With r²SCAN+rVV10, we obtain for an F atom (bonded to Hf; accepting an H bond from O; one of 2 alike) of intact adsorbed HfF4 on a-Si<sub>2</sub>N<sub>2</sub>O terminated by NH<sub>2</sub> (1.7 nm⁻²), OH (3.4 nm⁻²) and NH (3.4 nm⁻²) (surface coverage 0.85 nm⁻²) (remark: one small patch, and a learned potential made the glass; the surface is metastable, as it has a lower form) a r(F-Hf) of 1.97 Å, a H···A hydrogen-bond length (accepted from O) of 1.96 Å and a Δz above the uppermost heavy atom of the adsorbate-free surface of 0.5 Å.